First-principles data

According to the study of a defect (r2SCAN+rVV10, against HSE06's band edges), Ni_i in CdIn4Sb4Se (R3m) has a mid-gap defect formation energy in the most favourable chemical-potential limit of 1.63 eV and an interstitial formation energy at mid-gap (elemental reference) of 1.31 eV.
According to the study of a defect (r2SCAN, against HSE06's band edges, with one trapped carrier's self-interaction removed), Mg_i in Bi6MoO12 (R-3) has a mid-gap defect formation energy in the most favourable chemical-potential limit of 0.03 eV and an interstitial formation energy at mid-gap (elemental reference) of -3.77 eV.
According to the study of a defect (r2SCAN, against HSE06's band edges), Sn on Se's site in chalcopyrite CuBSe2 (I-42d) has a mid-gap defect formation energy in the most favourable chemical-potential limit of 3.46 eV.
At the the study of a defect (r2SCAN, against HSE06's band edges) level, Fe on Al's site in In2AlP3 (I-4m2) shows a mid-gap defect formation energy in the most favourable chemical-potential limit of 1.38 eV and a defect formation energy at mid-gap on the lowest-energy site under the most favorable growth conditions of 1.38 eV.
According to the study of a defect (r2SCAN+rVV10, against HSE06's band edges), interstitial H in NbRhSn (F-43m) has a mid-gap defect formation energy in the most favourable chemical-potential limit of 1.09 eV.
At the the study of a defect (r2SCAN, against HSE06's band edges) level, interstitial Cl in hexagonal La2O3 (P-3m1) shows a mid-gap defect formation energy in the most favourable chemical-potential limit of 3.06 eV and an interstitial formation energy at mid-gap (elemental reference) of 1.19 eV.
According to the study of a defect (r2SCAN, against HSE06's band edges), interstitial Ag in SrCaZn2As3 (C2/m) has a mid-gap defect formation energy in the most favourable chemical-potential limit of 1.24 eV and an interstitial formation energy at mid-gap (elemental reference) of 1.15 eV.
According to the study of a defect (r2SCAN+rVV10, against HSE06's band edges), Cu_i in GeTe6Ti (C2/m) has a mid-gap defect formation energy in the most favourable chemical-potential limit of 0.65 eV and an interstitial formation energy at mid-gap (elemental reference) of 0.42 eV.